ωB97M-V//ωB97X-D3(BJ) run on gaseous W(NH2)3, name: triamidotungsten finished: W 5d component of the MO hosting the attached electron after geometry relaxation of the anion = 40 %, W 6s component of the MO hosting the attached electron after geometry relaxation of the anion = 36 %, proportion of the additional electron's orbital in the relaxed negative ion not described by the free atoms' occupied shells = 17 %, excess-electron orbital RMS radius (optimised anion) = 2.8 angstrom
ωB97M-V//ωB97X-D3(BJ) run on gaseous WF5(NHMe), name: pentafluoro(methylamido)tungsten finished: W 5d component of the MO hosting the attached electron after geometry relaxation of the anion = 70 %, F 2p component of the MO hosting the attached electron after geometry relaxation of the anion = 21 %, proportion of the additional electron's orbital in the relaxed negative ion not described by the free atoms' occupied shells = 6 %, excess-electron orbital RMS radius (optimised anion) = 1.4 angstrom
ωB97M-V//ωB97X-D3(BJ) run on gaseous WCl5(NEtMe), name: pentachloro(ethylmethylamido)tungsten finished: W 5d component of the MO hosting the attached electron after geometry relaxation of the anion = 68 %, Cl 3p component of the MO hosting the attached electron after geometry relaxation of the anion = 26 %, excess-electron orbital RMS radius (optimised anion) = 1.7 angstrom
ωB97M-V//ωB97X-D3(BJ) run on gaseous WO2(OMe), name: methoxodioxotungsten finished: W 5d component of the MO hosting the attached electron after geometry relaxation of the anion = 58 %, W 6s component of the MO hosting the attached electron after geometry relaxation of the anion = 38 %, excess-electron orbital RMS radius (optimised anion) = 1.6 angstrom
ωB97M-V//ωB97X-D3(BJ) run on gaseous WS, name: tungsten monosulfide (remark: a ground state's spin is unsure) finished: W 5d component of the MO hosting the attached electron after geometry relaxation of the anion = 58 %, S 3p component of the MO hosting the attached electron after geometry relaxation of the anion = 30 %, proportion of the additional electron's orbital in the relaxed negative ion not described by the free atoms' occupied shells = 12 %, excess-electron orbital RMS radius (optimised anion) = 1.9 angstrom
ωB97M-V//ωB97X-D3(BJ) run on gaseous WO2(NMe2)2, name: bis(dimethylamido)dioxotungsten finished: W 5d component of the MO hosting the attached electron after geometry relaxation of the anion = 62 %, O 2p component of the MO hosting the attached electron after geometry relaxation of the anion = 12 %, N 2p component of the MO hosting the attached electron after geometry relaxation of the anion = 9 %, W 6s component of the MO hosting the attached electron after geometry relaxation of the anion = 6 %, excess-electron orbital RMS radius (optimised anion) = 1.7 angstrom
ωB97M-V//ωB97X-D3(BJ) run on gaseous WF2Cl3, name: trichlorodifluorotungsten finished: W 5d component of the MO hosting the attached electron after geometry relaxation of the anion = 68 %, Cl 3p component of the MO hosting the attached electron after geometry relaxation of the anion = 18 %, F 2p component of the MO hosting the attached electron after geometry relaxation of the anion = 10 %, proportion of the additional electron's orbital in the relaxed negative ion not described by the free atoms' occupied shells = 4 %, excess-electron orbital RMS radius (optimised anion) = 1.6 angstrom
ωB97M-V//ωB97X-D3(BJ) run on gaseous WO2(OH), name: hydroxodioxotungsten finished: W 5d component of the MO hosting the attached electron after geometry relaxation of the anion = 57 %, W 6s component of the MO hosting the attached electron after geometry relaxation of the anion = 39 %, excess-electron orbital RMS radius (optimised anion) = 1.6 angstrom
ωB97M-V//ωB97X-D3(BJ) run on gaseous WCl5(OiPr), name: pentachloro(isopropoxo)tungsten finished: W 5d component of the MO hosting the attached electron after geometry relaxation of the anion = 64 %, Cl 3p component of the MO hosting the attached electron after geometry relaxation of the anion = 33 %, excess-electron orbital RMS radius (optimised anion) = 1.8 angstrom
ωB97M-V//ωB97X-D3(BJ) run on gaseous WOBr4, name: tetrabromooxotungsten finished: W 5d component of the MO hosting the attached electron after geometry relaxation of the anion = 68 %, Br 4p component of the MO hosting the attached electron after geometry relaxation of the anion = 30 %, excess-electron orbital RMS radius (optimised anion) = 1.8 angstrom
ωB97M-V//ωB97X-D3(BJ) run on gaseous W(CF3)Cl5, name: pentachloro(trifluoromethyl)tungsten finished: W 5d component of the MO hosting the attached electron after geometry relaxation of the anion = 66 %, Cl 3p component of the MO hosting the attached electron after geometry relaxation of the anion = 31 %, excess-electron orbital RMS radius (optimised anion) = 1.7 angstrom
ωB97M-V//ωB97X-D3(BJ) run on gaseous WHCl, name: chlorohydridotungsten finished: W 5d component of the MO hosting the attached electron after geometry relaxation of the anion = 89 %, Cl 3p component of the MO hosting the attached electron after geometry relaxation of the anion = 9 %, excess-electron orbital RMS radius (optimised anion) = 1.5 angstrom
ωB97M-V//ωB97X-D3(BJ) run on gaseous WF4(OH), name: tetrafluoro(hydroxo)tungsten (remark: a ground state's spin is unsure) finished: W 5d component of the MO hosting the attached electron after geometry relaxation of the anion = 72 %, F 2p component of the MO hosting the attached electron after geometry relaxation of the anion = 22 %, proportion of the additional electron's orbital in the relaxed negative ion not described by the free atoms' occupied shells = 6 %, excess-electron orbital RMS radius (optimised anion) = 1.3 angstrom
ωB97M-V//ωB97X-D3(BJ) run on gaseous WOCl4(AsH3), name: (arsine)tetrachlorooxotungsten finished: W 5d component of the MO hosting the attached electron after geometry relaxation of the anion = 68 %, Cl 3p component of the MO hosting the attached electron after geometry relaxation of the anion = 28 %, excess-electron orbital RMS radius (optimised anion) = 1.7 angstrom
ωB97M-V//ωB97X-D3(BJ) run on gaseous WCl2Br, name: bromodichlorotungsten finished: W 5d component of the MO hosting the attached electron after geometry relaxation of the anion = 64 %, Cl 3p component of the MO hosting the attached electron after geometry relaxation of the anion = 14 %, Br 4p component of the MO hosting the attached electron after geometry relaxation of the anion = 11 %, W 6s component of the MO hosting the attached electron after geometry relaxation of the anion = 6 %, proportion of the additional electron's orbital in the relaxed negative ion not described by the free atoms' occupied shells = 4 %, excess-electron orbital RMS radius (optimised anion) = 1.8 angstrom
ωB97M-V//ωB97X-D3(BJ) run on gaseous WFCl2, name: dichlorofluorotungsten (remark: a ground state's spin is unsure) finished: W 5d component of the MO hosting the attached electron after geometry relaxation of the anion = 67 %, Cl 3p component of the MO hosting the attached electron after geometry relaxation of the anion = 13 %, W 6s component of the MO hosting the attached electron after geometry relaxation of the anion = 8 %, F 2p component of the MO hosting the attached electron after geometry relaxation of the anion = 7 %, excess-electron orbital RMS radius (optimised anion) = 1.6 angstrom